Calculated properties

At the MACE-MPA-0 (machine-learned potential) level, AlVO4 in F-43m shows a volume of 21.9 Å³ per atom.

At the GGA-PBEsol level, potassium lithium thorium oxide (K2Li2ThO4) in C2/m, #12 (-1.5% (001) biaxial strain) (remark: without LO-TO splitting) shows a highest zone-center phonon frequency of 562 cm⁻¹.